Computed values

| Formula | Symmetry | System | Theory | Remark | Result |
|---|---|---|---|---|---|
| wurtzite GaN | - | complex of Sn substituting for Ga and a Ga vacancy, lowest-energy structure taken separately for each charge | HSE06 | not checked against measurements | V$_{rel}$ (q = -1, E$_{F}$ = VBM) 8.3 Å^3; V$_{rel}$ (q = -1, E$_{F}$ = CBM) 2.2 Å^3; dE_f/dε_∥ ((001) biaxial strain, tension positive, charge state -1, E$_{F}$ = E$_{VBM}$) -167 meV/%; strain derivative of the defect formation energy for uniaxial stress along [100] (tensile strain positive), charge state -1, E$_{F}$ at the VBM, minimum over defect orientations -74 meV/%; maximum strain derivative of the defect formation energy over orientations, uniaxial tension along [100], charge state -1, Fermi level at the VBM -45 meV/% |
| cubic GaAs | - | complex of Be substituting for Ga and S substituting for As, lowest-energy structure taken separately for each charge | HSE06 | - | relaxation volume ΔV$_{rel}$ of the 0 charge state -17.0 Å^3; formation energy sensitivity to equibiaxial tensile strain in the (001) plane for the defect with charge 0, ∂E$_{form}$/∂ε 88 meV/%; formation energy change per unit tensile strain under [110] uniaxial stress, defect charge 0 43 meV/% |
| diamond-cubic Ge | - | Mo on a lattice site, lowest-energy structure taken separately for each charge | r2SCAN | the spin is unsure | V$_{rel}$ (q = -1, E$_{F}$ = VBM) 4.0 Å^3; V$_{rel}$ (q = -1, E$_{F}$ = CBM) -3.4 Å^3; lower bound over defect orientations of the formation energy change per unit tensile biaxial strain in the (001) plane, charge -1, Fermi level at VBM -33 meV/%; biaxial strain coefficient of the defect formation energy ((001) plane, tensile positive), highest value over all orientations, charge state -1, Fermi energy at the valence-band edge -5 meV/%; strain derivative of the defect formation energy for uniaxial stress along [110] (tensile strain positive), charge state -1, E$_{F}$ at the VBM, minimum over defect orientations -16 meV/%; maximum strain derivative of the defect formation energy over orientations, uniaxial tension along [110], charge state -1, Fermi level at the VBM -2 meV/% |
| zinc-blende CdTe | F-43m | Na on Cd's site next to a vacancy of Cd, in its lowest form at each charge | HSE06 | the pair may not be bound; an unsure charge correction; not checked against measurements | V$_{rel}$ (q = -3, E$_{F}$ = VBM) -18.1 Å^3; V$_{rel}$ (q = -3, E$_{F}$ = CBM) -59.4 Å^3 |
| Si$_{2}$N$_{2}$O | Cmc2$_{1}$, No. 36 | complex of F substituting for O and P substituting for Si, lowest-energy structure taken separately for each charge | DD-r²SCAN | not checked against measurements | V$_{rel}$ (q = +1, E$_{F}$ = VBM) 2.9 Å^3; V$_{rel}$ (q = +1, E$_{F}$ = CBM) 13.1 Å^3 |
| 3C-SiC | - | complex of Al substituting for Si and P substituting for Si, lowest-energy structure taken separately for each charge | r2SCAN | not checked against measurements | relaxation volume ΔV$_{rel}$ of the 0 charge state 0.9 Å^3; minimum dE_f/dε over defect orientations for biaxial tensile strain in the (001) plane, charge state 0 -26 meV/%; upper bound over defect orientations of the formation energy change per unit tensile biaxial strain in the (001) plane, defect charge 0 -14 meV/%; strain derivative of the defect formation energy for uniaxial stress along [110] (tensile strain positive), charge state 0, minimum over defect orientations -17 meV/%; rate of change of the formation energy with uniaxial-stress tensile strain along [110], q = 0, highest value over orientations -7 meV/% |
| wurtzite ZnO | P6$_{3}$mc, No. 186 | Fe interstitial defect, ground-state configuration along the migration path | HSE06 | a rival form or path lies close; not checked against measurements | V$_{rel}$ (q = +2, E$_{F}$ = VBM) 16.1 Å^3; V$_{rel}$ (q = +2, E$_{F}$ = CBM) 21.3 Å^3 |
| zinc blende ZnSe | - | selenium divacancy, lowest-energy structure taken separately for each charge | r2SCAN | not checked against measurements | relaxation volume ΔV$_{rel}$ of the 0 charge state -23.1 Å^3; minimum dE_f/dε over defect orientations for biaxial tensile strain in the (001) plane, charge state 0 63 meV/%; upper bound over defect orientations of the formation energy change per unit tensile biaxial strain in the (001) plane, defect charge 0 108 meV/%; strain derivative of the defect formation energy for uniaxial stress along [110] (tensile strain positive), charge state 0, minimum over defect orientations 18 meV/%; rate of change of the formation energy with uniaxial-stress tensile strain along [110], q = 0, highest value over orientations 81 meV/% |
| baddeleyite-type HfO$_{2}$ | - | complex of Mg substituting for Hf and Y substituting for Hf, lowest-energy structure taken separately for each charge | DD-r²SCAN | not checked against measurements | V$_{rel}$ (q = -1, E$_{F}$ = VBM) 8.3 Å^3; V$_{rel}$ (q = -1, E$_{F}$ = CBM) 7.1 Å^3; dE_f/dε_∥ ((001) biaxial strain, tension positive, charge state -1, E$_{F}$ = E$_{VBM}$) -159 meV/%; first derivative of the defect formation energy with respect to tensile strain, [100] uniaxial stress, q = -1, Fermi level pinned at the top of the valence band -157 meV/% |
| theta-Al2O3 | C2/m | F on O's site next to F on O's site, in its lowest form at each charge | DD-r²SCAN | not checked against measurements | relaxation volume ΔV$_{rel}$ of the 0 charge state 5.8 Å^3; formation energy sensitivity to equibiaxial tensile strain in the (001) plane for the defect with charge 0, ∂E$_{form}$/∂ε -119 meV/%; formation energy change per unit tensile strain under [100] uniaxial stress, defect charge 0 -25 meV/% |
| diamond cubic Si | - | complex of Se on a lattice site and a H interstitial defect, lowest-energy structure taken separately for each charge | HSE06 | - | relaxation volume ΔV$_{rel}$ of the 0 charge state 8.1 Å^3; formation energy sensitivity to equibiaxial tensile strain in the (001) plane for the defect with charge 0, ∂E$_{form}$/∂ε -62 meV/%; strain derivative of the defect formation energy for uniaxial stress along [110] (tensile strain positive), charge state 0, minimum over defect orientations -30 meV/%; rate of change of the formation energy with uniaxial-stress tensile strain along [110], q = 0, highest value over orientations -28 meV/% |
| Ta$_{4}$N$_{5}$ | I4/m, No. 87 | O bound to the N vacancy, most favorable of the nonequivalent N sites, O surrounded by 5 Ta and 1 N atoms | r2SCAN | rough, from a coarse k-mesh | Ω$_{rel}$ 1.9 Å^3 |
| zinc blende ZnS | F$\bar{4}$3m, No. 216 | complex of Al substituting for Zn and a H interstitial defect, lowest-energy structure taken separately for each charge | DD-r²SCAN | the pair may not be bound; not checked against measurements | V$_{rel}$ (q = +2, E$_{F}$ = VBM) 18.3 Å^3; V$_{rel}$ (q = +2, E$_{F}$ = CBM) 38.1 Å^3; lower bound over defect orientations of the formation energy change per unit tensile biaxial strain in the (001) plane, charge +2, Fermi level at VBM -86 meV/%; biaxial strain coefficient of the defect formation energy ((001) plane, tensile positive), highest value over all orientations, charge state +2, Fermi energy at the valence-band edge -67 meV/%; strain derivative of the defect formation energy for uniaxial stress along [110] (tensile strain positive), charge state +2, E$_{F}$ at the VBM, minimum over defect orientations -59 meV/%; maximum strain derivative of the defect formation energy over orientations, uniaxial tension along [110], charge state +2, Fermi level at the VBM -28 meV/% |
| HfZrO$_{4}$ | Pc, No. 7 | complex of La substituting for Hf and an O vacancy, ordered alloy, ground-state structure in each charge state | HSE06 | not checked against measurements | relaxation volume ΔV$_{rel}$ of the 0 charge state 9.1 Å^3 |
| monoclinic ZrO$_{2}$ | - | complex of Cl substituting for O and Ge substituting for Zr, lowest-energy structure taken separately for each charge | r2SCAN | not checked against measurements | V$_{rel}$ (q = -1, E$_{F}$ = VBM) 9.8 Å^3; V$_{rel}$ (q = -1, E$_{F}$ = CBM) 9.7 Å^3; dE_f/dε_∥ ((001) biaxial strain, tension positive, charge state -1, E$_{F}$ = E$_{VBM}$) -267 meV/%; first derivative of the defect formation energy with respect to tensile strain, [100] uniaxial stress, q = -1, Fermi level pinned at the top of the valence band -45 meV/% |
| zinc blende GaP | F$\bar{4}$3m, No. 216 | Pd substituting for Ga, lowest-energy structure taken separately for each charge | r2SCAN | not checked against measurements | V$_{rel}$ (q = -2, E$_{F}$ = VBM) -0.6 Å^3; V$_{rel}$ (q = -2, E$_{F}$ = CBM) 5.5 Å^3; dE_f/dε_∥ ((001) biaxial strain, tension positive, charge state -2, E$_{F}$ = E$_{VBM}$) 4 meV/%; strain derivative of the defect formation energy for uniaxial stress along [110] (tensile strain positive), charge state -2, E$_{F}$ at the VBM, minimum over defect orientations -23 meV/%; maximum strain derivative of the defect formation energy over orientations, uniaxial tension along [110], charge state -2, Fermi level at the VBM 26 meV/% |